We ran rVV10 on PN2Cl5 (P1) and found that its E_f is -0.54 eV/atom. When α-TiPt is calculated with PBEsol, the lowest zone-center optical phonon frequency (negative if imaginary) is 71.29 cm⁻¹. We ran PBEsol on magnesium oxide (Fm-3m) (+3% [001]/[110] shear strain) and found that its calculated band gap E_g is 4.50 eV. In the lab, unstrained MgO (Fm-3m) shows a band gap of 7.7 eV (direct, optical). When BaIr2Sb2 (I4/mmm) is calculated with PET-OMat-S (machine-learned potential), the cell volume per atom is 25.7 A^3/atom. We ran PET-OMAD-S (machine-learned potential) on W4ZnGeC2 (P-6m2) and found that its E_f is 0.11 eV/atom. We ran r2SCAN on Al4SiGe3P4 (Cm) (remark: doubtful) and found that its ε(0) is 11.1. We ran HSE06 on Pb2Ge3 (R3m) (fixed Sn2Ge3 cell) and found that its calculated band gap E_g is 0.00 eV. When CuAlSnSe4 (I-4) (+1% (001) biaxial strain) is calculated with HSE06, the lattice strain Δd/d_0 of the (001) planes is -0.937 %.